Calculated properties

ramsdellite titania, (100)-plane biaxial strain: +1.2%; DFT-r2SCAN; lowest optical-branch frequency at the BZ center (negative for an imaginary mode): 57.26 cm-1; average ε$_{∞}$: 5.714; polarization-averaged long-wavelength refractive index: 2.390 [expt.: unstrained TiO2 (phase not stated): refractive index 2.6 (at 1060 nm, 298 K); unstrained TiO2 (rutile, P42/mnm): electronic permittivity 7.37 (weighted mean over directions)]
ScCoMnGe2 (space group F222); DFT-PBEsol; electronic DOS in a window of about ±0.4 eV centered on the Fermi energy: 0.813 states/eV per atom; spin polarization near the Fermi level: -23.05 %; frequency of the highest optical mode at Γ in the computed cell: 331.7 cm-1; largest on-site spin moment: 2.349 μ_B
MoCaAsO$_{6}$ (space group #149); PBEsol+U; V/N: 12.4 Å3/atom
zircon-type hafnium orthosilicate, +1% uniaxial deformation along [001]; DFT-PBEsol; E(ε) − E(0): 1.236 meV/atom; uniaxial normal stress (compression negative): 3.860 GPa
AuTa$_{2}$Zr$_{2}$ (space group #139); DFT-HSE06 (remark: doubtful: it includes the strain energy of another functional's geometry); formation energy per atom: -0.21 eV per atom
Sn$_{2}$CdPbSe$_{4}$ (space group #10), (001)-plane biaxial strain: -0.8%; BEEF-vdW (remark: without LO-TO splitting); highest phonon wavenumber at q = 0 (without LO–TO splitting): 147 cm-1
Pd$_{2}$TaTiSi$_{2}$ (space group #38); TM (remark: doubtful: it relaxed to a cell whose proportions differ from the given one's by over 8%); V/N: 14.9 Å3/atom
Mg$_{4}$Rb$_{2}$KCsP$_{4}$ (space group #107); r2SCAN+D3(BJ)-ATM+SOC; V/N: 26.4 Å3/atom
TiZrTe$_{4}$ (space group #10); r2SCAN-L (remark: doubtful); electronic DOS in a window of about ±0.2 eV centered on the Fermi energy: 0.331 states/eV per atom
Au$_{2}$K$_{6}$Se$_{3}$S (space group #146); PET-OMAD-S (machine-learned potential); Voigt–Reuss–Hill shear modulus: 7.30 GPa; Young's modulus E in the Hill approximation: 19.36 GPa; frequency of the highest optical mode at Γ in the computed cell: 331.3 cm-1; mixing energy relative to K$_{3}$AuSe$_{2}$ and K$_{3}$AuS$_{2}$ in the R$\bar{3}$c structure: 1.164 meV/atom; ν$_{H}$: 0.326; longitudinal wave velocity of the polycrystalline aggregate: 2.749 km/s
Rh$_{2}$ZrSc (space group #123); DFT-HSE06; formation energy per atom: -1.09 eV per atom
Al$_{5}$Mo (space group #38); HSE03; lowest optical-branch frequency at the BZ center (negative for an imaginary mode): 133.9 cm-1